ScNiC2(111) surface (space group Amm2) by the study of adsorption in HSE06+D4 (starting from r2SCAN's structures) → adsorption energy of H by HSE06+D4 -1.57 eV
Sc2Al2C3 (space group R-3m), no spin by r2SCAN → density 3.54 g/cm³, cohesive energy 6.04 eV/atom
LiGeB6 (space group Cmce) by DD-RSH-CAM with spin-orbit coupling → calculated band gap 2.68 eV
Zr8Ge8Sb2AsTe5 (space group Pmm2) by r2SCAN → shear modulus 45 GPa, Young's modulus 104 GPa